Compound & Case & Functional & Remark & Result \\
\hline
amorphous ternary oxide containing gallium and zinc in a mole ratio of 1 to 5 & O atom (of a hydroxyl; neighbours Ga at 1.90 Å (which has 4 O), Zn at 2.08 Å (4 O), Zn at 2.26 Å (5 O); H at 1.012 Å; 1.01 Å from the defect) at interstitial H (charge +1; as a hydroxyl; nearest metals Ga at 2.4 Å, Zn at 2.4 Å, Zn at 2.5 Å, Ga at 2.6 Å and Zn at 2.7 Å) & r2SCAN ΔSCF & a learned potential made the glass; without the cell's charged background, about 0.2 eV higher per unit of positive charge & O 1s core-level binding energy shift relative to the O average in the defect-free film 1.49 eV \\
hydroxylated hexagonal La$_2$O$_3$(0001) (10.0 OH/nm²) & O atom (bonded to H and C; donating an H bond to O) of intact adsorbed acetic acid, adsorbate coverage of 0.83 per nm² & r2SCAN ΔSCF on r2SCAN+rVV10 geometries & its lab check passed, but had no case like this; one of several forms of this termination; the surface is metastable, as it has a lower form; the substrate's O line converged slowly; at best metastable, as a reacted form is lower; a bond of the surface opens; a little less sure, as it converged slowly & O 1s CLS relative to the substrate component 3.56 eV; final-state contribution to the O 1s core-level shift relative to the substrate peak 1.96 eV \\
amorphous HfO2 on monolayer MoS2 & O atom (bonded to 1 O at 1.46 Å and 3 Hf at 2.09 to 2.29 Å; 1.5 Å from the defect's centre; 2.4 Å into the amorphous HfO2 from the interface) at an O dangling bond (backed by three Hf) (charge +1; 1.5 Å into the amorphous HfO2 from the interface) in a stack & HSE06 ΔSCF on HSE06+D3(BJ) geometries & atoms' shifts narrowly missed their lab check; one small model of the interface; the defect has rebonded away from its first site & O 1s XPS peak shift toward higher binding energy from the average position inside the amorphous HfO$_2$ before the defect is introduced 3.07 eV \\
amorphous SiO2 between Mo(110) electrodes with 1.8 more O per nm² & O atom (bonded to 1 Si at 1.61 Å and 1 Ti at 1.89 Å with an angle of 99°; bonded to the added Ti; 3.3 Å into the amorphous SiO2 from the electrode's outer plane) at Ti on Si's site (2.5 Å into the amorphous SiO2 from the electrode's outer plane) in a stack & PBEsol ΔSCF on r2SCAN geometries & atoms' shifts narrowly missed their lab check; one small model of the interface; the stack has a lower, rebuilt form; includes a wider rearrangement of the stack; a final state screened by an electron from the metal, up to 1 eV under the poorly screened one; the shift's zero is unsure by a few tenths of an eV & E$_B$(O 1s) − ⟨E$_B$⟩(O 1s in defect-free amorphous SiO$_2$, 3–5.5 Å from the metal) -1.81 eV; initial-state contribution to the O 1s core-level shift relative to the average line 3 to 5.5 Å from the metal in defect-free amorphous SiO$_2$ -0.30 eV; final-state component of the O 1s CLS vs. the mean line in defect-free a-SiO$_2$ at 3–5.5 Å from the metal -1.51 eV \\